Simulation summary

Crystal & System & Functional & Remark & −log₁₀ K$_a$ (T = 25 °C) \\
\hline
deprotonation of aqueous [Ce(HO$_2$)(H$_2$O)$_7$]³⁺ to give [Ce(O$_2$)(H$_2$O)$_7$]²⁺ and H⁺ & ligand, in any protonation state: peroxide & LC-ωPBE-D3(BJ)/SMD//B3LYP-D4 with no outer waters and a literature proton hydration energy & the same calculation in ωB97M-V/SMD missed its lab check; the method's mean absolute error on like measurements is 4.1 log units & -5.7 \\
[Mg(C$_5$H$_7$O$_2$)(H$_2$O)$_4$]⁺(aq) = [Mg(C$_5$H$_7$O$_2$)(OH)(H$_2$O)$_3$](aq) + H⁺(aq) & ligand, in any protonation state: acetylacetonate & r²SCAN-D4/SMD//B3LYP-D4 with 12 explicit outer waters & the same calculation in ωB97M-V/SMD missed its lab check; the method's mean absolute error on like measurements is 2.6 log units & 7.6 \\
deprotonation of aqueous [In(C$_3$H$_4$N$_2$)$_2$(H$_2$O)$_4$]³⁺ to give [In(C$_3$H$_4$N$_2$)$_2$(OH)(H$_2$O)$_3$]²⁺ and H⁺ & ligand, in any protonation state: imidazole & PBE0-D3(BJ)/SMD//B3LYP-D4 with 12 explicit outer waters & the same calculation in ωB97M-V/SMD missed its lab check; the method's mean absolute error on like measurements is 2.2 log units; a structure keeps a stray imaginary mode & 3.6 \\
aqueous acid–base equilibrium [GaF$_3$(H$_2$O)$_3$] ⇌ [GaF$_3$(OH)(H$_2$O)]⁻ + H⁺ + H$_2$O & - & ωB97M-V/C-PCM//B3LYP-D4 with no outer waters and a literature proton hydration energy & the same calculation in ωB97M-V/SMD missed its lab check & 1.2 \\